DFT results

With PBEsol on HSE06 geometries, we obtain for P_Si-H_i in beta-SiC (3C polytype, charge +1, spin 1/2, about C3v symmetry, nucleus: C with 1 P at 1.77 Å and 3 Si at 1.92 Å, 1.77 Å from the atom with the most spin, mean of 3 alike) (remark: this charge is never the stable one) a carbon-13 contact hyperfine coupling of 11.2 MHz, a ¹³C anisotropic hyperfine parameter b (A∥ = a + 2b) of 4.00 MHz and a spin-up minus spin-down electron count in the atom's Voronoi cell of 0.043 electrons.
With PBEsol on HSE06 geometries, we obtain for B on C's site next to Sn on C's site in C (space group Fd-3m) (charge 0, spin 1/2, about C3v symmetry, nucleus: C with 4 C at 1.52 to 1.55 Å, 2.21 Å from the atom with the most spin, mean of 3 alike) a carbon-13 contact hyperfine coupling of 32.9 MHz, a ¹³C anisotropic hyperfine parameter b (A∥ = a + 2b) of 5.19 MHz and a spin-up minus spin-down electron count in the atom's Voronoi cell of 0.043 electrons.
With DD-PBE0 on HSE06 geometries, we obtain for C_O-Zr_Hf in baddeleyite-type HfO2 (charge -1, spin 1/2, on the O site with 4 Hf at a mean 2.20 Å, about C1 symmetry, nucleus: C with 3 Hf at 2.15 to 2.27 Å and 1 Zr at 2.18 Å, part of the defect and with the most spin) (remark: this charge is never the stable one) a carbon-13 contact hyperfine coupling of 20.3 MHz, a ¹³C anisotropic hyperfine parameter b (A∥ = a + 2b) of 58.5 MHz and a spin-up minus spin-down electron count in the atom's Voronoi cell of 0.693 electrons.